[rev-vdW-DF2] Si(OEt)4 adsorbed on Mo(110), with half a layer of O in threefold hollows (2×1), adsorbed without dissociation, 0.89/nm² (remark: at best metastable, as a reacted form is lower in r2SCAN+rVV10): min. d(O–Mo), adsorbate O to surface Mo = 2.56 Å